Computed values

HSE06//r2SCAN+rVV10 run on rearranged form of bare monoclinic HfO2(001), after replacing 5.7 O per nm² by S, in-plane supercell area: 1.05 nm2 (remark: a rebuilt layer, which a real surface needn't reach) finished: modification-induced vacuum level shift, measured against the potential deep inside the slab = 0.88 eV